Cl at the fcc Ir Σ9 (221)[1-10] symmetric tilt GB, Ir-site substitution, d = 0.7 Å from the GB plane, GB area per solute 0.89 nm² by r2SCAN meta-GGA (remark: this method missed its lab check) => E_seg relative to a substitutional site in bulk Ir (negative if bound) -1.49 eV